PBEsol ΔSCF on r²SCAN+rVV10 geometries run on clean Ir(111), surface Ir atom (bonded to 9 Ir, and to C of the adsorbate; 0.2 Å above the adsorbate-free surface's top heavy atom; one of 2 alike) beside the adsorbed product of the step W(CO)5* → W(CO)4* + CO* (earlier: W(CO)6 dissociates at its bond to CO), 0.98 nm⁻² coverage (remark: its lab check passed, but had no case like this; the product may have lower forms) finished: core-level Ir 4f7/2 binding energy (from the Fermi level, calibrated to one measured line) = 61.03 eV, core-level Ir 4f7/2 binding-energy shift (relative to the substrate's own line) = 0.22 eV